Simulation summary

CoSi2 (space group Fm-3m), cleavage through a sheet of Re on Co sites in the (111) plane, fluorite-type structure, 2.05 Re per nm² or 1 per 4 primitive cells of the plane, neutral cell, cut between atomic planes 1.53 Å apart, with Si outermost on both sides / RPBE on rescaled r²SCAN geometries (remark: not checked against measurements) / relaxed ΔW_sep per Re atom (bulk-to-surface E_seg, negative if embrittling) -0.52 eV / relative change in relaxed work of separation with respect to the pure crystal -6.3 % / Griffith work of fracture after relaxation (both fracture surfaces together) 2.46 J m-2